Calculated properties

Crystal  System  Functional  Remark  C_Q(⁶⁷Zn) [MHz]  Electric field gradient asymmetry parameter
amorphous In-Zn mixed oxide with a molar In-to-Zn ratio of 1:5  Zn atom (neighbours O at 1.87, 1.92, 1.99 and 2.43 Å; nearest metal Zn at 2.60 Å; 2.4 Å from the defect) at interstitial H (charge +1; as a hydroxyl; nearest metals Zn at 2.4 Å, Zn at 2.4 Å, Zn at 2.5 Å, In at 2.7 Å and Zn at 2.7 Å)  DFT-r2SCAN  such values missed their lab check; a learned potential made the glass  44.6  0.30